[r²SCAN] Ni2As in Cmc2_1, #36: ΔH_f = -0.24 eV per atom
[r2SCAN+U] CsKVF7 in P2_1/m, #11: ΔH_f = -2.96 eV per atom